First-principles data

## tetragonal MoO2(100)/tetragonal PdHg(110), lattice match 3
r2SCAN+rVV10 results
work of separation per unit area: 0.607 J/m²
shortest nearest-neighbor distance across the interface: 2.31 Å
ΔΦ (MoO2 relative to PdHg): 1.13 eV

## α2-Ti3Al(10-10)/fcc Cu(111), lattice match 2
r2SCAN+rVV10 results
work of separation per unit area: 3.55 J/m²
shortest nearest-neighbor distance across the interface: 2.35 Å
ΔΦ (Ti3Al relative to Cu): -0.624 eV